DFT results

At the r2SCAN+SOC level, valence-band holes in Ba2BiSbS5 in Cmc21, #36 (remark: The undoped crystal's own electrons and holes change the coefficient by 10 μV/K or more up to 10²⁰ per cm³ at 300 K, up to 10²⁰ at 600 K and up to 10²⁰ at 900 K, and the second set's often at heavier doping and lower temperature too. Those values hang on the gap, and on giving electrons and holes the same relaxation time. r2SCAN can close a real gap. HSE06 gives these bands a gap of 0.22 eV) shows a highest power factor over relaxation time (300 K) of 5.8 ×10¹⁰ W/(m K² s), a highest power factor over relaxation time (600 K) of 10 ×10¹⁰ W/(m K² s) and a highest power factor over relaxation time (900 K) of 13 ×10¹⁰ W/(m K² s).

At the HSE06+SOC level, holes in Ir2Se3 in R-3c shows a highest power factor over relaxation time (with a coefficient of at least 100 microvolt per K, 300 K) of 3.5 ×10¹⁰ W/(m K² s).

At the r2SCAN+U level, Mn2CrV3(PO4)6 in P1 shows a highest phonon frequency of 1263 cm-1, a highest longitudinal phonon frequency at gamma of 1263 cm-1, a mean phonon frequency of 490 cm-1, a Debye temperature of the mean phonon frequency of 940 K, a widest phonon gap of 182 cm-1 and a zero point energy of 91.1 meV/atom.

At the DFT (r2SCAN) level, IrTaO4 in I41md, #109 (remark: signs depend on the cell's orientation) shows an ions' part of the Pockels coefficient (r33) of -3.67 pm/V, an ions' part of the Pockels coefficient (r51) of -4.58 pm/V and an ions' part of the Pockels coefficient (r13) of -0.29 pm/V.